formula  space group  theory  ratio of absorption cross-section to particle volume for a small sphere suspended in water at wavelengths of 400 to 700 nm [μm²/μm³]  ratio of absorption cross-section to particle volume for a small sphere suspended in water at wavelengths of 700 to 1350 nm [μm²/μm³]
orthorhombic Mg₁₄ZrAl intermetallic  #38  r2SCAN meta-GGA  9.7  2.4
Y2RhIn3  Pmm2  r2SCAN meta-GGA  18  5.2
orthorhombic SrMg₂Rh intermetallic  #63  r2SCAN meta-GGA  23  6.9
cubic ScRuAl₃ intermetallic  #221  r2SCAN meta-GGA  15  5.3
rhombohedral scandium hafnium zirconium nitride Sc₄HfZr₃N₈  #166  r2SCAN meta-GGA  42  3.5
monoclinic palladium gold tin antimonide PdAu₂Sn₂Sb₂  #12  r2SCAN meta-GGA  12  3.3
rhombohedral barium iridium boride Ba₇Ir₁₂B₁₂  #166  r2SCAN meta-GGA  12  4.9
monoclinic silver palladium telluride AgPdTe₄  #10  r2SCAN+rVV10  14  3.0
monoclinic CaAu₂Ga₃ intermetallic  #12  r2SCAN meta-GGA  15  3.9
tetragonal LaCu₂GaAl intermetallic  #129  r2SCAN meta-GGA  24  5.3
cubic Hf₆SnBi intermetallic  #200  r2SCAN meta-GGA  15  5.7
tetragonal WRu₃ intermetallic  #139  r2SCAN meta-GGA  7.8  2.5